melt-quenched amorphous Sb₃₀Si₁₅Se₅₅ / r2SCAN+rVV10 (remark: a learned potential made the glass) / mean Born charge of Sb: 1.74 e / mean Born charge of Se: -1.63 e / mean Born charge of Si: 2.49 e
amorphous Si20Sb8Te72 / r2SCAN+D3 (remark: a learned potential made the glass) / formation energy: 0.025 eV atom⁻¹
an amorphous solid of 34.0% N, 66.0% Si by atoms, at 3.3 g/cm³ / r2SCAN+rVV10 (remark: a learned potential made the glass; the glass is under strong stress; this method failed its lab check; its conductivities tend to be low) / thermal conductivity (Allen-Feldman, 300 K): 1.05 W/(m K) / D_th at room temperature: 0.456 mm²/s
amorphous C78Si12N10 at 2.851 g/cm³ / r2SCAN+rVV10 (remark: a learned potential made the glass) / Young's modulus (Y): 372.826 GPa / mean number of nearest neighbours: 3.407 / avg. bond length: 1.570 Å / formation energy: 0.370 eV atom⁻¹ / P: 7.630 GPa